Calculated properties

Calculations on Pt3Ni3Cd2 (Pmmm, #47) with SevenNet-0 (machine-learned potential) yield a min. optical phonon freq. at Γ (imag. as negative) of 55.86 1/cm.